First-principles data

Within HISS, a (010)-oriented surface of cesium selenide (Cs2Se) (Fdd2, orthorhombic) (film 9.6 angstroms in thickness) is found to have a computed smallest valence-to-conduction band gap at the same k-point of 2.784 eV.
Within LDA, a (001)-oriented surface of Nb6WMo5 (Immm, orthorhombic) (film 13.6 angstroms in thickness) is found to have a work function of 4.4 eV.
The (100) surface of CaSc2Zn9 (C2/m) (12.8 Å film) was studied in HISS (remark: doubtful: it includes the strain energy of another functional's geometry), where its surface energy σ equals 1.3 J m⁻².
LaRh4In6 (I-42m) was studied in r²SCAN+SOC (remark: doubtful: it includes the strain energy of another functional's geometry), where its E_f equals -0.5 eV atom⁻¹.